Calculated properties

diffusion of oxygen along the Σ5 (310)[001] symmetrical tilt grain boundary in body-centered cubic tungsten / r²SCAN (remark: this method missed its lab check) / energy difference between substitutional O and the most stable state of O there 1.56 eV / interstitial O energy relative to the most stable O site there 0.00 eV
O solute diffusion along the fcc-Au Σ7 (321)/[-111] symmetric tilt GB / PBEsol (remark: the same calculation in r2SCAN missed its lab check) / energy difference between substitutional O and the most stable state of O there 0.14 eV / interstitial O energy relative to the most stable O site there 0.00 eV
O diffusion along the coincidence interface of Ru(0001) with O-terminated α-quartz SiO2(0001), matched at 13:4 surface cells, rotated by 13.9°, SiO2 strained by -0.9% and -0.9% / RPBE (remark: the same calculation in r2SCAN missed its lab check; an idealized interface) / energy difference between substitutional O and the most stable state of O there 1.17 eV
migration of O atoms through the bulk copper lattice / RPBE+D4 (remark: the same calculation in r2SCAN missed its lab check) / energy difference between substitutional O and the most stable state of O there 0.24 eV / interstitial O energy relative to the most stable O site there 0.00 eV
O diffusion along the Σ5 (001) twist grain boundary in bcc Mo / PBEsol (remark: the same calculation in r2SCAN missed its lab check) / energy difference between substitutional O and the most stable state of O there 1.17 eV / interstitial O energy relative to the most stable O site there 0.00 eV